Computed values

GW (G0W0@HSE06) predicts that Na1 S1 Se1 Tl1 (No. 24) has a calculated E_g of 2.28 eV.